Relaxed structures from a DFT study of Al(CH3CH(CH2)CH3)I adsorbed on Al-terminated D023-ZrAl3(110)

They can include metastable forms and reference structures, such as a clean host or a free molecule. Learned potentials proposed many of the starting structures, and made any amorphous part.

A slab (Al67C4H9IZr18), relaxed in rev-vdW-DF2 with the first 48 atoms held:
99
Lattice="12.1265 0 0 -0.2084 12.1247 0 0 0 27.5" pbc="T T F"
Al 6.063 0 6
Al 0.993 1.01 6
Al 8.05 2.021 6
Al 2.979 3.031 6
Al 10.036 4.042 6
Al 4.966 5.052 6
Al -0.104 6.062 6
Al 6.952 7.073 6
Al 1.882 8.083 6
Al 8.938 9.094 6
Al 3.869 10.104 6
Al 10.925 11.114 6
Al 3.529 0.505 7.417
Zr 10.662 1.439 7.417
Zr 5.437 2.602 7.417
Al 0.444 3.537 7.417
Al 7.502 4.546 7.417
Zr 2.508 5.481 7.417
Zr 9.41 6.644 7.417
Al 4.416 7.579 7.417
Al 11.474 8.588 7.417
Zr 6.481 9.523 7.417
Zr 1.256 10.685 7.417
Al 8.389 11.62 7.417
Al 6.063 0 8.834
Al 0.993 1.01 8.834
Al 8.05 2.021 8.834
Al 2.979 3.031 8.834
Al 10.036 4.042 8.834
Al 4.966 5.052 8.834
Al -0.104 6.062 8.834
Al 6.952 7.073 8.834
Al 1.882 8.083 8.834
Al 8.938 9.094 8.834
Al 3.869 10.104 8.834
Al 10.925 11.114 8.834
Zr 3.451 0.581 10.25
Al 10.584 1.516 10.25
Al 5.515 2.525 10.25
Zr 0.522 3.46 10.25
Zr 7.423 4.623 10.25
Al 2.43 5.558 10.25
Al 9.488 6.567 10.25
Zr 4.495 7.502 10.25
Zr 11.396 8.665 10.25
Al 6.403 9.599 10.25
Al 1.334 10.608 10.25
Zr 8.467 11.543 10.25
Al 8.051 2.034 11.556
Al 10.031 4.035 11.603
Al 12.016 6.061 11.588
Al 1.883 8.085 11.586
Al 3.87 10.1 11.591
Al 5.864 12.12 11.587
Al 1 1.016 11.7
Al 2.979 3.034 11.681
Al 4.984 5.072 11.722
Al 6.939 7.058 11.727
Al 8.95 9.098 11.718
Al 10.904 11.092 11.736
Zr 5.447 2.591 13.049
Zr 2.498 5.499 13.044
Zr 10.643 1.45 13.069
Zr 9.418 6.628 13.062
Zr 6.468 9.525 13.051
Zr 1.257 10.681 13.061
Al 0.534 3.456 13.346
Al 3.456 0.576 13.416
Al 7.447 4.598 13.43
Al 4.476 7.52 13.409
Al 11.42 8.624 13.384
Al 8.44 11.539 13.358
Al 7.995 2.001 14.185
Al -0.097 6.055 14.247
Al 1.882 8.091 14.245
Al 3.862 10.106 14.247
Al 5.837 12.11 14.24
Al 10.062 4.062 14.261
Al 2.997 3.064 14.472
Al 4.973 5.071 14.548
Al 8.953 9.104 14.539
Al 1.001 0.958 14.602
Al 6.937 7.062 14.553
Al 10.944 11.059 14.555
Al 10.484 1.499 15.853
H 8.11 11.695 16.525
H 8.388 2.122 17.147
I 0.832 1.683 17.263
C 9.182 1.379 17.361
C 8.342 12.106 17.531
H 10.27 11.067 17.659
H 6.507 0.713 17.791
C 9.316 11.141 18.209
C 7.229 0.054 18.302
H 9.647 1.704 18.31
H 8.893 10.127 18.276
H 6.56 11.182 18.401
H 9.549 11.483 19.231
H 7.392 0.457 19.314

A slab (Al67C4H9IZr18), relaxed in rev-vdW-DF2 with the first 48 atoms held:
99
Lattice="12.1265 0 0 -0.2084 12.1247 0 0 0 27.5" pbc="T T F"
Al 6.063 0 6
Al 0.993 1.01 6
Al 8.05 2.021 6
Al 2.979 3.031 6
Al 10.036 4.042 6
Al 4.966 5.052 6
Al -0.104 6.062 6
Al 6.952 7.073 6
Al 1.882 8.083 6
Al 8.938 9.094 6
Al 3.869 10.104 6
Al 10.925 11.114 6
Al 3.529 0.505 7.417
Zr 10.662 1.439 7.417
Zr 5.437 2.602 7.417
Al 0.444 3.537 7.417
Al 7.502 4.546 7.417
Zr 2.508 5.481 7.417
Zr 9.41 6.644 7.417
Al 4.416 7.579 7.417
Al 11.474 8.588 7.417
Zr 6.481 9.523 7.417
Zr 1.256 10.685 7.417
Al 8.389 11.62 7.417
Al 6.063 0 8.834
Al 0.993 1.01 8.834
Al 8.05 2.021 8.834
Al 2.979 3.031 8.834
Al 10.036 4.042 8.834
Al 4.966 5.052 8.834
Al -0.104 6.062 8.834
Al 6.952 7.073 8.834
Al 1.882 8.083 8.834
Al 8.938 9.094 8.834
Al 3.869 10.104 8.834
Al 10.925 11.114 8.834
Zr 3.451 0.581 10.25
Al 10.584 1.516 10.25
Al 5.515 2.525 10.25
Zr 0.522 3.46 10.25
Zr 7.423 4.623 10.25
Al 2.43 5.558 10.25
Al 9.488 6.567 10.25
Zr 4.495 7.502 10.25
Zr 11.396 8.665 10.25
Al 6.403 9.599 10.25
Al 1.334 10.608 10.25
Zr 8.467 11.543 10.25
Al 6.053 0.006 11.587
Al 8.048 2.025 11.59
Al 10.035 4.04 11.586
Al -0.098 6.064 11.589
Al 1.889 8.089 11.593
Al 3.866 10.09 11.555
Al 1.016 1.034 11.744
Al 2.967 3.025 11.72
Al 4.979 5.067 11.728
Al 6.934 7.052 11.723
Al 8.939 9.091 11.683
Al 10.919 11.109 11.701
Zr 9.419 6.626 13.045
Zr 6.471 9.534 13.045
Zr 10.66 1.444 13.059
Zr 5.447 2.601 13.054
Zr 2.5 5.496 13.062
Zr 1.277 10.674 13.067
Al 3.474 0.587 13.361
Al 0.496 3.503 13.372
Al 7.438 4.608 13.414
Al 4.47 7.528 13.419
Al 11.383 8.672 13.357
Al 8.462 11.549 13.419
Al 6.081 0.012 14.24
Al 8.056 2.019 14.244
Al 10.035 4.034 14.243
Al 12.015 6.07 14.247
Al 1.851 8.068 14.244
Al 3.921 10.12 14.186
Al 8.917 9.062 14.474
Al 0.965 1.083 14.572
Al 2.959 3.021 14.55
Al 4.977 5.068 14.557
Al 6.939 7.059 14.552
Al 10.918 11.166 14.607
Al 1.475 10.744 15.852
H 4.156 9.404 16.514
H 3.393 11.776 17.13
H 2.119 8.165 17.268
I 11.144 10.47 17.274
C 2.788 10.873 17.347
C 3.712 9.654 17.509
H 3.591 7.537 18.046
C 2.937 8.419 17.967
H 5.484 10.8 18.063
H 2.263 11.072 18.299
C 4.893 9.949 18.436
H 5.564 9.079 18.52
H 2.476 8.597 18.953
H 4.535 10.204 19.446

A slab (Al67C4H9IZr18), relaxed in rev-vdW-DF2 with the first 48 atoms held:
99
Lattice="12.1265 0 0 -0.2084 12.1247 0 0 0 27.5" pbc="T T F"
Al 6.063 0 6
Al 0.993 1.01 6
Al 8.05 2.021 6
Al 2.979 3.031 6
Al 10.036 4.042 6
Al 4.966 5.052 6
Al -0.104 6.062 6
Al 6.952 7.073 6
Al 1.882 8.083 6
Al 8.938 9.094 6
Al 3.869 10.104 6
Al 10.925 11.114 6
Al 3.529 0.505 7.417
Zr 10.662 1.439 7.417
Zr 5.437 2.602 7.417
Al 0.444 3.537 7.417
Al 7.502 4.546 7.417
Zr 2.508 5.481 7.417
Zr 9.41 6.644 7.417
Al 4.416 7.579 7.417
Al 11.474 8.588 7.417
Zr 6.481 9.523 7.417
Zr 1.256 10.685 7.417
Al 8.389 11.62 7.417
Al 6.063 0 8.834
Al 0.993 1.01 8.834
Al 8.05 2.021 8.834
Al 2.979 3.031 8.834
Al 10.036 4.042 8.834
Al 4.966 5.052 8.834
Al -0.104 6.062 8.834
Al 6.952 7.073 8.834
Al 1.882 8.083 8.834
Al 8.938 9.094 8.834
Al 3.869 10.104 8.834
Al 10.925 11.114 8.834
Zr 3.451 0.581 10.25
Al 10.584 1.516 10.25
Al 5.515 2.525 10.25
Zr 0.522 3.46 10.25
Zr 7.423 4.623 10.25
Al 2.43 5.558 10.25
Al 9.488 6.567 10.25
Zr 4.495 7.502 10.25
Zr 11.396 8.665 10.25
Al 6.403 9.599 10.25
Al 1.334 10.608 10.25
Zr 8.467 11.543 10.25
Al 8.043 2.019 11.588
Al 10.037 4.043 11.586
Al -0.102 6.059 11.591
Al 1.891 8.079 11.588
Al 3.87 10.117 11.558
Al 5.85 12.117 11.605
Al 1.011 1.03 11.722
Al 2.966 3.016 11.727
Al 4.977 5.057 11.717
Al 6.932 7.051 11.734
Al 8.946 9.099 11.699
Al 10.925 11.117 11.68
Zr 10.652 1.457 13.043
Zr 1.266 10.674 13.05
Zr 5.445 2.586 13.063
Zr 2.496 5.483 13.051
Zr 9.412 6.638 13.06
Zr 6.462 9.533 13.068
Al 8.479 11.539 13.341
Al 3.475 0.555 13.43
Al 0.503 3.478 13.408
Al 7.448 4.581 13.383
Al 4.468 7.497 13.361
Al 11.402 8.658 13.414
Al 8.058 2.013 14.247
Al 10.037 4.048 14.245
Al 12.017 6.064 14.247
Al 1.865 8.067 14.242
Al 3.814 10.083 14.188
Al 6.089 0.021 14.264
Al 1.001 1.03 14.548
Al 4.981 5.061 14.537
Al 10.942 11.147 14.471
Al 2.965 3.02 14.553
Al 6.973 7.018 14.551
Al 8.947 9.039 14.597
Al 6.317 9.596 15.85
H 4.221 7.594 16.571
I 8.81 9.797 17.249
H 4.213 10.137 17.171
C 5.044 9.433 17.378
H 6.452 7.047 17.609
C 4.48 8.011 17.568
H 2.421 8.653 17.921
C 5.521 7.085 18.2
H 5.142 6.055 18.287
H 5.508 9.786 18.316
C 3.191 8.025 18.396
H 2.779 7.01 18.513
H 5.788 7.438 19.21
H 3.382 8.433 19.403

A slab (Al67C4H9IZr18), relaxed in rev-vdW-DF2 with the first 48 atoms held:
99
Lattice="12.1265 0 0 -0.2084 12.1247 0 0 0 27.5" pbc="T T F"
Al 6.063 0 6
Al 0.993 1.01 6
Al 8.05 2.021 6
Al 2.979 3.031 6
Al 10.036 4.042 6
Al 4.966 5.052 6
Al -0.104 6.062 6
Al 6.952 7.073 6
Al 1.882 8.083 6
Al 8.938 9.094 6
Al 3.869 10.104 6
Al 10.925 11.114 6
Al 3.529 0.505 7.417
Zr 10.662 1.439 7.417
Zr 5.437 2.602 7.417
Al 0.444 3.537 7.417
Al 7.502 4.546 7.417
Zr 2.508 5.481 7.417
Zr 9.41 6.644 7.417
Al 4.416 7.579 7.417
Al 11.474 8.588 7.417
Zr 6.481 9.523 7.417
Zr 1.256 10.685 7.417
Al 8.389 11.62 7.417
Al 6.063 0 8.834
Al 0.993 1.01 8.834
Al 8.05 2.021 8.834
Al 2.979 3.031 8.834
Al 10.036 4.042 8.834
Al 4.966 5.052 8.834
Al -0.104 6.062 8.834
Al 6.952 7.073 8.834
Al 1.882 8.083 8.834
Al 8.938 9.094 8.834
Al 3.869 10.104 8.834
Al 10.925 11.114 8.834
Zr 3.451 0.581 10.25
Al 10.584 1.516 10.25
Al 5.515 2.525 10.25
Zr 0.522 3.46 10.25
Zr 7.423 4.623 10.25
Al 2.43 5.558 10.25
Al 9.488 6.567 10.25
Zr 4.495 7.502 10.25
Zr 11.396 8.665 10.25
Al 6.403 9.599 10.25
Al 1.334 10.608 10.25
Zr 8.467 11.543 10.25
Al 6.055 0.002 11.568
Al 8.048 2.025 11.587
Al 10.034 4.04 11.587
Al -0.102 6.061 11.583
Al 1.885 8.087 11.588
Al 3.866 10.093 11.604
Al 1.019 1.027 11.746
Al 2.967 3.017 11.721
Al 4.978 5.066 11.724
Al 6.936 7.061 11.72
Al 8.949 9.107 11.713
Al 10.917 11.107 11.705
Zr 5.446 2.601 13.05
Zr 9.413 6.633 13.05
Zr 6.476 9.54 13.041
Zr 10.662 1.441 13.06
Zr 2.498 5.481 13.062
Zr 1.273 10.651 13.07
Al 3.5 0.539 13.341
Al 0.512 3.469 13.408
Al 7.433 4.617 13.423
Al 4.461 7.55 13.425
Al 11.386 8.643 13.37
Al 8.434 11.573 13.371
Al 6.096 0.02 14.216
Al 8.054 2.033 14.241
Al 10.035 4.039 14.243
Al 12.012 6.048 14.236
Al 1.857 8.034 14.232
Al 3.937 10.137 14.355
Al 6.934 7.079 14.548
Al 8.93 9.108 14.532
Al 10.868 11.142 14.508
Al 0.998 1.004 14.596
Al 2.969 2.989 14.559
Al 4.97 5.068 14.552
Al 1.315 10.419 15.871
H 11.42 8.248 16.479
I 3.797 10.511 17.122
H 1.625 7.669 17.259
H 11.378 10.69 17.35
C 0.125 10.01 17.424
C 11.754 8.553 17.494
H 0.407 6.555 17.922
C 0.747 7.603 17.924
H 9.714 9.064 18.089
H 10.172 7.379 18.449
C 10.542 8.417 18.421
H 0.634 10.282 18.366
H 1.091 7.847 18.943
H 10.806 8.712 19.45

A slab (Al67C4H9IZr18), relaxed in rev-vdW-DF2 with the first 48 atoms held:
99
Lattice="12.1265 0 0 -0.2084 12.1247 0 0 0 27.5" pbc="T T F"
Al 6.063 0 6
Al 0.993 1.01 6
Al 8.05 2.021 6
Al 2.979 3.031 6
Al 10.036 4.042 6
Al 4.966 5.052 6
Al -0.104 6.062 6
Al 6.952 7.073 6
Al 1.882 8.083 6
Al 8.938 9.094 6
Al 3.869 10.104 6
Al 10.925 11.114 6
Al 3.529 0.505 7.417
Zr 10.662 1.439 7.417
Zr 5.437 2.602 7.417
Al 0.444 3.537 7.417
Al 7.502 4.546 7.417
Zr 2.508 5.481 7.417
Zr 9.41 6.644 7.417
Al 4.416 7.579 7.417
Al 11.474 8.588 7.417
Zr 6.481 9.523 7.417
Zr 1.256 10.685 7.417
Al 8.389 11.62 7.417
Al 6.063 0 8.834
Al 0.993 1.01 8.834
Al 8.05 2.021 8.834
Al 2.979 3.031 8.834
Al 10.036 4.042 8.834
Al 4.966 5.052 8.834
Al -0.104 6.062 8.834
Al 6.952 7.073 8.834
Al 1.882 8.083 8.834
Al 8.938 9.094 8.834
Al 3.869 10.104 8.834
Al 10.925 11.114 8.834
Zr 3.451 0.581 10.25
Al 10.584 1.516 10.25
Al 5.515 2.525 10.25
Zr 0.522 3.46 10.25
Zr 7.423 4.623 10.25
Al 2.43 5.558 10.25
Al 9.488 6.567 10.25
Zr 4.495 7.502 10.25
Zr 11.396 8.665 10.25
Al 6.403 9.599 10.25
Al 1.334 10.608 10.25
Zr 8.467 11.543 10.25
Al 6.062 0.001 11.586
Al 8.053 2.024 11.591
Al 10.024 4.039 11.606
Al -0.103 6.053 11.57
Al 1.886 8.081 11.586
Al 3.868 10.102 11.586
Al 1.008 1.035 11.738
Al 2.964 3.018 11.722
Al 4.979 5.064 11.723
Al 6.94 7.055 11.72
Al 8.95 9.103 11.711
Al 10.919 11.107 11.699
Zr 2.506 5.49 13.05
Zr 9.427 6.636 13.042
Zr 10.626 1.452 13.069
Zr 5.434 2.593 13.06
Zr 6.469 9.525 13.052
Zr 1.259 10.685 13.055
Al 3.462 0.568 13.408
Al 0.48 3.503 13.353
Al 7.473 4.589 13.419
Al 4.487 7.512 13.42
Al 11.423 8.635 13.38
Al 8.442 11.535 13.365
Al 7.981 1.998 14.235
Al -0.085 6.094 14.217
Al 1.893 8.088 14.24
Al 3.863 10.102 14.242
Al 5.838 12.112 14.244
Al 10.072 4.108 14.361
Al 4.982 5.059 14.55
Al 6.958 7.051 14.546
Al 8.95 9.085 14.524
Al 10.956 11.066 14.5
Al 0.988 1.01 14.58
Al 2.937 3.02 14.556
Al 10.256 1.445 15.852
H 11.089 10.877 16.942
H 8.706 11.758 17.014
I 10.419 3.908 17.132
C 9.773 0.237 17.367
H 0.37 0.8 17.706
C 10.693 11.426 17.833
H 9.409 0.832 18.224
H 9.376 9.762 18.34
C 12.073 0.08 18.43
H 0.552 11.533 18.743
C 10.18 10.357 18.8
H 10.984 9.668 19.104
H 11.744 0.657 19.309
H 9.771 10.828 19.708
